Computed values

r²SCAN run on manganese impurity at the Σ5 (310)[001] symmetric tilt boundary in fcc iridium, substituting for Ir, 4.28 solute atoms per nm² (remark: the solute changed the boundary's structure) finished: nearest-neighbour Mn–Ir spacing (minimum) = 2.71 angstrom, QTAIM (Bader) atomic charge of the Mn solute = 1.08 e, change in grain boundary normal expansion with respect to the clean boundary = 0.00 angstrom, magnetic moment at the Mn solute site = 4.00 μB